formula & system & method & remark & result \\
\hline
benzotriazole adsorbed on Si(100)-(2×1), with one H on each dimer atom & non-dissociative adsorption, θ = 0.85 nm⁻² & r²SCAN+rVV10 & - & net charge of the adsorbed species by Bader partitioning 0.00 e; vacuum energy level shift on adsorption 0.00 eV \\
trimethylsiloxy-functionalized α-cristobalite SiO$_{2}$(101) (2.4 OSiMe3 and 2.4 OH per nm²) with adsorbed COS & non-dissociative adsorption, θ = 0.61 nm⁻² & r²SCAN+rVV10 & one of several forms of this termination; at best metastable, as a reacted form is lower in r2SCAN+rVV10 & net charge of the adsorbed species by Bader partitioning 0.01 e; vacuum energy level shift on adsorption 0.12 eV \\
CH3C(O)2CHC(CH2)O adsorbed on Ru(10-11) & - & rev-vdW-DF2 & - & net charge of the adsorbed species by Bader analysis -1.56 e; Δφ on adsorption at 0.93 nm² per adsorbate -0.53 eV; highest harmonic vibrational frequency of the adsorbate 3065 cm-1 \\
HCOOH on the (110) surface of molybdenum precovered with 2.7 CH$_{2}$CHCH$_{2}$ species per nm² & 1.12 nm² of surface per periodic cell & rev-vdW-DF2 & - & net charge of the adsorbed species by Bader analysis -1.05 e; change in work function due to adsorption -0.18 eV; highest harmonic vibrational frequency of the adsorbate 3499 cm-1 \\
Rh(CF$_{3}$C(O)CC(CF$_{3}$)O) surface species on the (111) facet of Rh & - & rev-vdW-DF2 & - & net charge of the adsorbed species by Bader analysis -0.80 e; Δφ on adsorption at 1.57 nm² per adsorbate 0.34 eV; highest harmonic vibrational frequency of the adsorbate 1262 cm-1 \\
atomic S adsorbed on Ir(111), with a quarter layer of O in fcc hollows (2×2) & coverage 0.98 per nm² & r²SCAN+rVV10 & - & net charge of the adsorbed species by Bader partitioning -0.18 e; adsorbate-induced work function change -0.14 eV; absolute Hirshfeld spin moment of the adsorbate 0.00 μB \\
C2H6 adsorbed on Si0.5Ge0.5(100)-(2×1), with one H on each dimer atom & coverage 0.82 per nm², intact & r²SCAN+rVV10 & one random arrangement of the alloy & net charge of the adsorbed species by Bader partitioning -0.02 e; vacuum energy level shift on adsorption -0.05 eV \\
FeCp2 adsorbed on hydroxylated α-Al2O3(0001), with 15.3 bridging OH per nm² & non-dissociative adsorption, θ = 0.73 nm⁻² & r²SCAN+rVV10 & - & net charge of the adsorbed species by Bader partitioning -0.01 e; vacuum energy level shift on adsorption 0.09 eV \\
CH2C adsorbed on Mo/N-terminated β-Mo2N(001) & - & rev-vdW-DF2 & - & net charge of the adsorbed species by Bader analysis -1.06 e; Δφ on adsorption at 1.08 nm² per adsorbate 0.03 eV; highest harmonic vibrational frequency of the adsorbate 3009 cm-1 \\